NiCuSe₂S₂ (space group P2/m) / GGA-PBEsol / volume: 16.7 Å³ per atom